Computed values

Formula  System  Theory  Remark  Result
α-cristobalite SiO2(101) with a surface NH2 density of 4.9 nm⁻²  Cl atom (in AlCl2; bonded to Al; one of 2 alike) of the adsorbed product of the step N-H* + AlCl3 → N-AlCl2* + HCl, coverage 0.61 per nm²  r2SCAN+rVV10  one of several forms of this termination; the surface is metastable, as it has a lower form; the product may have lower forms  bond length Cl-Al 2.14 Å; height above the adsorbate-free surface's top heavy atom 2.3 Å
p(2×2)-O/Ir(111) (0.25 ML, fcc hollow)  Cl atom (bonded to Al) of intact adsorbed AlMeCl2, coverage 0.98 per nm²  r2SCAN+rVV10  at best metastable, as a reacted form is lower  bond length Cl-Al 2.13 Å; height above the adsorbate-free surface's top heavy atom 2.3 Å
amorphous Si2N2O with surface densities of 1.7 NH2, 3.4 OH and 3.4 NH per nm²  Cl atom (bonded to Al; accepting 2 H bonds from O) of intact adsorbed AlMe2Cl, coverage 0.85 per nm²  r2SCAN+rVV10  one small patch, and a learned potential made the glass; the surface is metastable, as it has a lower form  bond length Cl-Al 2.21 Å; shortest hydrogen-bond length from H to its acceptor (accepted from O) 2.09 Å; height above the adsorbate-free surface's top heavy atom 1.0 Å
adsorbate-free W (110) facet  Cl atom (bonded to Al) of intact adsorbed AlCl3, coverage 0.88 per nm²  r2SCAN+rVV10  at best metastable, as a reacted form is lower  bond length Cl-Al 2.10 Å; height above the adsorbate-free surface's top heavy atom 4.0 Å